Computed values

| Compound | Space group | System | Theory | Remark | Voronoi atomic spin population ρ [electrons] | s-projected spin magnetization within the atom's PAW sphere [electrons] | Spin-up minus spin-down p occupation in the atom's PAW sphere [electrons] | Nd↑ − Nd↓ in the atom's PAW sphere [electrons] |
|---|---|---|---|---|---|---|---|---|
| diamond cubic Si | Fd-3m | Au on Si's site next to interstitial F, charge 0, spin 1, about Cs symmetry, nucleus: Si with 4 Si at 2.34 to 2.36 Å, 3.73 Å from the atom with the most spin, mean of 2 alike | HSE06 | the ground state is unsure | 0.040 | 0.004 | 0.014 | 0.001 |